Computed values

* MgLiH₃ [R-3, No. 148]: PBEsol mean electron effective mass 0.50 electron masses
* InTe [R-3m, No. 166], 2D slab, 1-layer-thick film: optB86b-vdW mean electron effective mass 0.13 electron masses
* ScYCSe [R3m, No. 160]: HSE06 mean electron effective mass 0.32 electron masses
* Sr₂TeBr₂ [R-3m, No. 166]: optB88-vdW mean electron effective mass 0.59 electron masses
* ordered NaSn₀.₅Ge₀.₅F₂Br [Pm, No. 6]: r²SCAN (remark: doubtful) mean electron effective mass 0.89 electron masses
* AlSiS₃ [P-31m, No. 162]: PBEsol mean electron effective mass 0.43 electron masses
* BiScCa₂O₆ [P2₁/c, No. 14]: r²SCAN mean electron effective mass 0.73 electron masses
* Bi4SnSiO10 [Cm]: SCAN mean electron effective mass 0.68 electron masses
* Mg2Cd2S3Se [Cm]: HSE06 mean electron effective mass 0.21 electron masses
* ordered LaGaTeSe₀.₅S₀.₅ [Pm, No. 6]: r²SCAN (remark: doubtful) mean electron effective mass 0.49 electron masses
* SnCs₂Br₄I₂ [I4/mmm, No. 139]: GAM mean electron effective mass 0.37 electron masses
* GeSiS₃ [P2₁/c, No. 14]: r2SCAN+rVV10 mean electron effective mass 0.58 electron masses
* ordered K₀.₅Na₀.₅Li₂AgI₄ [Cm, No. 8]: HISS mean electron effective mass 0.35 electron masses
* Mg4As3P5 [P1]: r²SCAN mean electron effective mass 0.50 electron masses
* VAg₃Se₄ [P-43m, No. 215]: LDA (remark: doubtful) mean electron effective mass 2.64 electron masses
* InGaS2 [P63mc], sheet, 2 layers: PBEsol+D3(BJ) mean electron effective mass 0.20 electron masses